DFT results

Fe2CoNi5 [Pmmm], -1.6% biaxial strain in the (100) plane / WC / density of states within about 0.2 eV of the Fermi level 0.642 states/eV per atom / spin polarisation near the Fermi level -55.49 % / largest spin moment on one atom 2.729 μB
cubic ReO3 [Pm-3m] / GGA-PBEsol (remark: doubtful) / density of states within about 0.2 eV of the Fermi level 0.223 states/eV per atom
ScPSe₂Te₂ [#187] / rev-vdW-DF2 / density of states within about 0.2 eV of the Fermi level 0.719 states/eV per atom
ordered Hf₀.₂₅Ti₀.₇₅Si [#6], -4.5% strain applied along the [100] axis / GGA-PBEsol / density of states within about 0.2 eV of the Fermi level 0.274 states/eV per atom / energy relative to the unstrained cell 29.12 meV/atom / uniaxial stress, positive in tension -13.49 GPa
In2GaN2As [Imm2] / GGA-PBEsol / density of states within about 0.2 eV of the Fermi level 0.164 states/eV per atom
CeAlSn [I41md] / GGA-PBEsol (remark: doubtful) / density of states within about 0.2 eV of the Fermi level 2.585 states/eV per atom
Co2PBr [R3m] / GGA-PBE / density of states within about 0.2 eV of the Fermi level 0.558 states/eV per atom / mean Fermi velocity 3.180 10⁵ m/s / spin polarisation near the Fermi level -22.40 % / largest spin moment on one atom 1.712 μB
Sn₂Pb₃Si₃ [#156] / LDA+SOC / density of states within about 0.2 eV of the Fermi level 0.168 states/eV per atom
Hf2TiNiSi4 [Pm] / GGA-PBEsol / density of states within about 0.2 eV of the Fermi level 0.521 states/eV per atom
ordered Ta₀.₅Nb₀.₅C [#166] / GGA-PBE / density of states within about 0.2 eV of the Fermi level 0.350 states/eV per atom / mean Fermi velocity 7.311 10⁵ m/s / Drude plasma energy (mean over directions) 7.120 eV / Drude plasma energy (in the basal plane) 7.332 eV / Drude plasma energy (along c) 6.677 eV / resistivity times mean free path, ρλ (mean over directions) 7.924 10⁻¹⁶ Ω m²
HfMoN₂ [#187] / rev-vdW-DF2 / density of states within about 0.2 eV of the Fermi level 0.305 states/eV per atom / mean Fermi velocity 2.329 10⁵ m/s
fluorite-type iridium oxide / GGA-PBE / density of states within about 0.2 eV of the Fermi level 0.464 states/eV per atom / mean Fermi velocity 4.585 10⁵ m/s
α-tin, at 0.5 gigapascals / r2SCAN+D3(BJ) / density of states within about 0.2 eV of the Fermi level 0.021 states/eV per atom
Au4N3Br2Cl [C2] / r2SCAN meta-GGA (remark: doubtful) / density of states within about 0.2 eV of the Fermi level 0.162 states/eV per atom
VN [P63mc] / optB88-vdW / density of states within about 0.2 eV of the Fermi level 0.511 states/eV per atom / mean Fermi velocity 2.293 10⁵ m/s
TaNbCN [P3m1] / MS2 / density of states within about 0.2 eV of the Fermi level 0.404 states/eV per atom / mean Fermi velocity 4.559 10⁵ m/s
ordered TiGe₀.₅Si₁.₅ [#5] / DFT-LDA / density of states within about 0.2 eV of the Fermi level 0.363 states/eV per atom
Ni₃Si₅P [#156] / DFT-LDA / density of states within about 0.2 eV of the Fermi level 0.312 states/eV per atom
Ta₂Si₃C₅ [#119], +1.6% equibiaxial strain in (001) / GGA-PBEsol / density of states within about 0.2 eV of the Fermi level 0.419 states/eV per atom / energy relative to the unstrained cell 5.774 meV/atom / mean in-plane stress, positive in tension 4.720 GPa
HfWSbP [#44], +2.4% equibiaxial strain in (001) / GGA-PBE / density of states within about 0.2 eV of the Fermi level 0.178 states/eV per atom / energy relative to the unstrained cell 17.52 meV/atom / mean in-plane stress, positive in tension 6.149 GPa
Sc₃Nb₃Bi₂ [#38], at 2 gigapascals / GGA-PBE / density of states within about 0.2 eV of the Fermi level 0.895 states/eV per atom
PdPt₃ [#221] / GGA-PBE / density of states within about 0.2 eV of the Fermi level 1.879 states/eV per atom
Fe₃Co₃Si₂ [#160], -3% equibiaxial strain in (0001) / DFT-LDA (remark: doubtful) / density of states within about 0.2 eV of the Fermi level 0.421 states/eV per atom / spin polarisation near the Fermi level -1.34 %
ordered Ti₀.₅Hf₀.₅RuN [#99] / WC / density of states within about 0.2 eV of the Fermi level 1.178 states/eV per atom
WVS₂Se₂ [#187] / r2SCAN meta-GGA / density of states within about 0.2 eV of the Fermi level 0.278 states/eV per atom / spin polarisation near the Fermi level -46.48 % / largest spin moment on one atom 0.964 μB
Zr₄WC₅ [#166], +2% equibiaxial strain in (0001) / vdW-DF-C09 / density of states within about 0.2 eV of the Fermi level 0.247 states/eV per atom / energy relative to the unstrained cell 16.35 meV/atom / mean in-plane stress, positive in tension 10.13 GPa
Ni₂Au₂CdGe [#187] / GGA-PBE / density of states within about 0.2 eV of the Fermi level 0.626 states/eV per atom
NbTi₂Al₆ [#21] / GGA-PBEsol / density of states within about 0.2 eV of the Fermi level 1.067 states/eV per atom
Sr₂RuNbO₆ [#123], +1.6% equibiaxial strain in (110) / GGA-PBE / density of states within about 0.2 eV of the Fermi level 0.243 states/eV per atom / spin polarisation near the Fermi level -44.44 % / largest spin moment on one atom 0.887 μB / energy relative to the unstrained cell 5.718 meV/atom / mean in-plane stress, positive in tension 4.480 GPa
ordered GaTe₀.₅S₀.₅ [#166] / DFT-LDA / density of states within about 0.2 eV of the Fermi level 0.405 states/eV per atom / mean Fermi velocity 8.885 10⁵ m/s
IrPt₇ [#65], -1.5% equibiaxial strain in (001) / GGA-PBE / density of states within about 0.2 eV of the Fermi level 1.590 states/eV per atom
PbFCl-type neodymium oxychloride / GGA-PBEsol / density of states within about 0.2 eV of the Fermi level 1.915 states/eV per atom / spin polarisation near the Fermi level 100 % / largest spin moment on one atom 2.856 μB